We ran r2SCAN + spin-orbit coupling on tetragonal GaCd2NaTe4 (I-42m, no. 121) and found that its SOC-induced split-off energy of the valence band is 0.84 eV, its spin splitting of the valence band is 4 meV, its coefficient α of the SOC-induced valence-band spin splitting is 0.22 eV Å and its conduction band spin-splitting energy is 0.00 meV. We ran r2SCAN + spin-orbit coupling on tetragonal Pd2ZrMgSb2 (I-42d, no. 122) and found that its SOC-induced split-off energy of the valence band is 0.17 eV, its spin splitting of the valence band is 0.00 meV, its coefficient α of the SOC-induced valence-band spin splitting is 0.14 eV Å and its conduction band spin-splitting energy is 3 meV. When half-Heusler NiZrGe (F-43m, no. 216) is calculated with r2SCAN + spin-orbit coupling, the SOC-induced split-off energy of the valence band is 0.025 eV, the spin splitting of the valence band is 0.00 meV and the conduction band spin-splitting energy is 0.00 meV. When cubic IrLiK2F6 (Fm-3m, no. 225) is calculated with r2SCAN + spin-orbit coupling, the SOC-induced split-off energy of the valence band is 0.74 eV, the spin splitting of the valence band is 0.00 meV, the coefficient α of the SOC-induced valence-band spin splitting is 0.00 eV Å, the conduction band spin-splitting energy is 0.00 meV and the spin-splitting coefficient α for conduction electrons is 0.00 eV Å. When cubic HfCa6O8 (Fm-3m, no. 225) is calculated with r2SCAN + spin-orbit coupling, the SOC-induced split-off energy of the valence band is 0.082 eV, the spin splitting of the valence band is 0.00 meV, the coefficient α of the SOC-induced valence-band spin splitting is 0.00 eV Å, the ΔSO (conduction band) is 0.039 eV and the conduction band spin-splitting energy is 0.00 meV. We ran r2SCAN + spin-orbit coupling on Rb3TaTe4 (I-43m) and found that its SOC-induced split-off energy of the valence band is 0.42 eV, its spin splitting of the valence band is 0.00 meV and its conduction band spin-splitting energy is 0.00 meV. We ran r2SCAN + spin-orbit coupling on MgInGaS4 (I-4) and found that its SOC-induced split-off energy of the valence band is 0.073 eV, its spin splitting of the valence band is 0.00 meV and its conduction band spin-splitting energy is 0.00 meV. When monoclinic PdNiSc2Sb2 (Pm, no. 6) is calculated with r2SCAN + spin-orbit coupling, the SOC-induced split-off energy of the valence band is 0.17 eV, the spin splitting of the valence band is 0.00 meV, the coefficient α of the SOC-induced valence-band spin splitting is 0.08 eV Å, the conduction band spin-splitting energy is 0.00 meV and the spin-splitting coefficient α for conduction electrons is 0.08 eV Å. When tetragonal ZnSrCl4 (I41/a, no. 88) is calculated with r2SCAN + spin-orbit coupling, the SOC-induced split-off energy of the valence band is 0.089 eV, the spin splitting of the valence band is 0.00 meV, the coefficient α of the SOC-induced valence-band spin splitting is 0.00 eV Å, the conduction band spin-splitting energy is 0.00 meV and the spin-splitting coefficient α for conduction electrons is 0.00 eV Å. When tetragonal TaRbCs2Te4 (I-42m, no. 121) is calculated with r2SCAN + spin-orbit coupling, the SOC-induced split-off energy of the valence band is 0.41 eV, the spin splitting of the valence band is 0.00 meV, the coefficient α of the SOC-induced valence-band spin splitting is 0.06 eV Å, the conduction band spin-splitting energy is 0.00 meV and the spin-splitting coefficient α for conduction electrons is 0.11 eV Å. We ran r2SCAN + spin-orbit coupling on rhombohedral ordered RaTe0.5Se0.5 (R-3m, no. 166) and found that its SOC-induced split-off energy of the valence band is 0.75 eV, its spin splitting of the valence band is 0.00 meV, its coefficient α of the SOC-induced valence-band spin splitting is 0.00 eV Å, its conduction band spin-splitting energy is 0.00 meV and its spin-splitting coefficient α for conduction electrons is 0.00 eV Å. When tetragonal SnGaCuSe4 (I-4, no. 82) is calculated with r2SCAN + spin-orbit coupling, the SOC-induced split-off energy of the valence band is 0.20 eV, the spin splitting of the valence band is 0.00 meV, the conduction band spin-splitting energy is 0.00 meV and the spin-splitting coefficient α for conduction electrons is 0.19 eV Å. We ran r2SCAN + spin-orbit coupling on cubic ScSr2AsO6 (Fm-3m, no. 225) and found that its SOC-induced split-off energy of the valence band is 0.019 eV, its spin splitting of the valence band is 0.00 meV, its coefficient α of the SOC-induced valence-band spin splitting is 0.00 eV Å, its conduction band spin-splitting energy is 0.00 meV and its spin-splitting coefficient α for conduction electrons is 0.00 eV Å. We ran r2SCAN + spin-orbit coupling on Ge7Si9 (P1) and found that its SOC-induced split-off energy of the valence band is 0.16 eV, its spin splitting of the valence band is 0.00 meV and its conduction band spin-splitting energy is 1 meV. We ran r2SCAN + spin-orbit coupling on tetragonal BeLi2SiSe4 (I-4, no. 82) and found that its SOC-induced split-off energy of the valence band is 0.40 eV, its spin splitting of the valence band is 6 meV, its coefficient α of the SOC-induced valence-band spin splitting is 0.19 eV Å and its conduction band spin-splitting energy is 0.00 meV. We ran r2SCAN + spin-orbit coupling on orthorhombic RhSrRbF6 (Imma, no. 74) and found that its SOC-induced split-off energy of the valence band is 0.15 eV, its spin splitting of the valence band is 0.00 meV, its coefficient α of the SOC-induced valence-band spin splitting is 0.00 eV Å, its conduction band spin-splitting energy is 0.00 meV and its spin-splitting coefficient α for conduction electrons is 0.00 eV Å. We ran r2SCAN + spin-orbit coupling on tetragonal ordered Mg0.5Zn0.5S (I-42d, no. 122) and found that its SOC-induced split-off energy of the valence band is 0.066 eV, its spin splitting of the valence band is 0.00 meV and its conduction band spin-splitting energy is 0.00 meV. When cubic AlIrRuTi (F-43m, no. 216) is calculated with r2SCAN + spin-orbit coupling, the SOC-induced split-off energy of the valence band is 0.19 eV, the spin splitting of the valence band is 27 meV and the conduction band spin-splitting energy is 0.00 meV. We ran r2SCAN + spin-orbit coupling on orthorhombic Cd2MgSe2S (Cmc21, no. 36) and found that its SOC-induced split-off energy of the valence band is 0.28 eV, its spin splitting of the valence band is 0.00 meV and its conduction band spin-splitting energy is 0.00 meV. We ran r2SCAN + spin-orbit coupling on orthorhombic MgSrBaAs2 (Cmc21, no. 36) and found that its SOC-induced split-off energy of the valence band is 0.22 eV, its spin splitting of the valence band is 31 meV, its coefficient α of the SOC-induced valence-band spin splitting is 0.55 eV Å and its conduction band spin-splitting energy is 0.00 meV. When BaSrZrSnO6 (F-43m) is calculated with r2SCAN + spin-orbit coupling, the SOC-induced split-off energy of the valence band is 0.018 eV, the spin splitting of the valence band is 0.00 meV and the conduction band spin-splitting energy is 0.00 meV. We ran r2SCAN + spin-orbit coupling on diamond cubic Si (Fd-3m) and found that its SOC-induced split-off energy of the valence band is 0.046 eV, its spin splitting of the valence band is 0.00 meV, its coefficient α of the SOC-induced valence-band spin splitting is 0.00 eV Å, its conduction band spin-splitting energy is 0.00 meV and its spin-splitting coefficient α for conduction electrons is 0.00 eV Å. We ran r2SCAN + spin-orbit coupling on rhombohedral Zn4LiAs3 (R-3m, no. 166) and found that its SOC-induced split-off energy of the valence band is 0.27 eV, its spin splitting of the valence band is 0.00 meV, its coefficient α of the SOC-induced valence-band spin splitting is 0.00 eV Å, its conduction band spin-splitting energy is 0.00 meV and its spin-splitting coefficient α for conduction electrons is 0.00 eV Å. When Cs2LaYSe4 (P2/m) is calculated with r2SCAN + spin-orbit coupling, the SOC-induced split-off energy of the valence band is 0.35 eV, the spin splitting of the valence band is 0.00 meV, the coefficient α of the SOC-induced valence-band spin splitting is 0.00 eV Å, the conduction band spin-splitting energy is 0.00 meV and the spin-splitting coefficient α for conduction electrons is 0.00 eV Å. When tetragonal ordered CuIn0.5Ga0.5Te2 (I-42m, no. 121) is calculated with r2SCAN + spin-orbit coupling, the SOC-induced split-off energy of the valence band is 0.52 eV, the spin splitting of the valence band is 0.00 meV, the coefficient α of the SOC-induced valence-band spin splitting is 0.15 eV Å, the conduction band spin-splitting energy is 32 meV and the spin-splitting coefficient α for conduction electrons is 0.84 eV Å. We ran r2SCAN + spin-orbit coupling on cubic Li2S and found that its SOC-induced split-off energy of the valence band is 0.082 eV, its spin splitting of the valence band is 0.00 meV, its coefficient α of the SOC-induced valence-band spin splitting is 0.00 eV Å, its conduction band spin-splitting energy is 0.00 meV and its spin-splitting coefficient α for conduction electrons is 0.00 eV Å. We ran r2SCAN + spin-orbit coupling on NaCu3ZrTe4 (P-43m) and found that its SOC-induced split-off energy of the valence band is 0.19 eV, its spin splitting of the valence band is 0.00 meV, its conduction band spin-splitting energy is 0.00 meV and its spin-splitting coefficient α for conduction electrons is 0.08 eV Å. We ran r2SCAN + spin-orbit coupling on luzonite-type In3GaAs4 (P-43m) and found that its SOC-induced split-off energy of the valence band is 0.34 eV, its spin splitting of the valence band is 0.00 meV and its conduction band spin-splitting energy is 0.00 meV. We ran r2SCAN + spin-orbit coupling on orthorhombic ZnSrNa2As2 (Pmc21, no. 26) and found that its SOC-induced split-off energy of the valence band is 0.24 eV, its spin splitting of the valence band is 0.00 meV, its coefficient α of the SOC-induced valence-band spin splitting is 0.09 eV Å, its conduction band spin-splitting energy is 0.00 meV and its spin-splitting coefficient α for conduction electrons is 0.24 eV Å. We ran r2SCAN + spin-orbit coupling on orthorhombic CuLuSrSe2S (Cmcm, no. 63) and found that its SOC-induced split-off energy of the valence band is 0.12 eV, its spin splitting of the valence band is 0.00 meV, its coefficient α of the SOC-induced valence-band spin splitting is 0.00 eV Å, its conduction band spin-splitting energy is 0.00 meV and its spin-splitting coefficient α for conduction electrons is 0.00 eV Å. When LiCu3HfSe4 (P-43m) is calculated with r2SCAN + spin-orbit coupling, the SOC-induced split-off energy of the valence band is 0.032 eV, the spin splitting of the valence band is 0.00 meV and the conduction band spin-splitting energy is 0.00 meV. When tetragonal ordered Hg0.5Zn0.5Te (P-4m2, no. 115) is calculated with r2SCAN + spin-orbit coupling, the SOC-induced split-off energy of the valence band is 0.82 eV, the spin splitting of the valence band is 0.00 meV, the coefficient α of the SOC-induced valence-band spin splitting is 0.05 eV Å, the conduction band spin-splitting energy is 0.00 meV and the spin-splitting coefficient α for conduction electrons is 0.15 eV Å.